First-principles data

Crystal  Case  Theory  Remark  Isotropic ¹¹⁹Sn hyperfine coupling constant A_iso [MHz]  A_dip(¹¹⁹Sn) (A∥ = A_iso + 2A_dip) [MHz]
cassiterite (tin dioxide)  Ga atom occupying a Sn lattice site (Ga_{Sn}), charge 0, spin 1/2, about C2v symmetry, nucleus: Sn with 6 O at 2.05 to 2.09 Å, 3.72 Å from the atom with the most spin, mean of 2 alike  r2SCAN on HSE06 geometries  the isotropic part lacks core polarization  35.0  -0.38